| formula | space group | system | method | remark | result |
|---|---|---|---|---|---|
| Al$_2$AsSb | P-4m2 | - | DFT (PBE) | - | hole mass (harmonic mean over directions) 0.173 m_e; shear modulus (Hill average) 33.40 GPa; Young's modulus (Hill average) 83.83 GPa; elastic constant C11 107.6 GPa; elastic constant C12 21.95 GPa |
| GaAlN$_2$ | Pmn2$_1$ | under biaxial strain of -0.8% in the (001) plane | DFT (PBE) | - | hole mass (harmonic mean over directions) 0.605 m_e; energy relative to the unstrained cell 1.990 meV/atom; mean in-plane stress, positive in tension -3.510 GPa |
| ScAuF$_4$ | R-3m | - | PW91 | doubtful | hole mass (harmonic mean over directions) 4.629 m_e |
| anti-Ruddlesden-Popper Ca$_4$Sb$_2$O | I4/mmm | under biaxial strain of -0.8% in the (001) plane | GLLB-SC | - | hole mass (harmonic mean over directions) 0.317 m_e |
| rock-salt RbBr | Fm-3m | +2% biaxial strain in the (001) plane | r2SCAN meta-GGA | - | hole mass (harmonic mean over directions) 1.514 m_e |
| AlBNP | P3m1 | under biaxial strain of -2% in the (0001) plane | DFT (PBE) | - | hole mass (harmonic mean over directions) 0.394 m_e; energy relative to the unstrained cell 13.16 meV/atom; mean in-plane stress, positive in tension -9.235 GPa |
| Cs$_3$HI$_2$ | P4/mmm | - | r2SCAN+D3(BJ) | - | hole mass (harmonic mean over directions) 2.320 m_e |
| TaSbO$_5$ | Cmmm | - | revPBE | - | hole mass (harmonic mean over directions) 2.360 m_e; energy relative to the Cmcm order 12.40 meV/atom |
| Ta$_2$O$_5$ | Pmmn | under biaxial strain of +1.5% in the (001) plane | vdW-DF | - | hole mass (harmonic mean over directions) 2.255 m_e |
| Sc$_5$AlN$_6$ | P31m | at the lattice parameters of Ga$_5$AlN$_6$ | DFT (PBE) | - | hole mass (harmonic mean over directions) 1.932 m_e |
| ZrSiC$_2$ | P6$_3$mc | - | mBJ | - | hole mass (harmonic mean over directions) 0.349 m_e |
| SrSnO$_2$ | Cmc2$_1$ | - | DFT-LDA | - | hole mass (harmonic mean over directions) 0.428 m_e |